tetragonal Be3WN4 (space group I-42m) by DFT-r2SCAN => bulk modulus K 191 GPa
rhombohedral BaPbScTaO6 (space group R3m) by DFT-r2SCAN => bulk modulus K 142 GPa
monoclinic Nb9Rh26Pd9 (space group Cm) by DFT-PBEsol => bulk modulus K 263 GPa
monoclinic RbAuTi2Nb2O10 (space group P2_1/m) by DFT-r2SCAN => bulk modulus K 80 GPa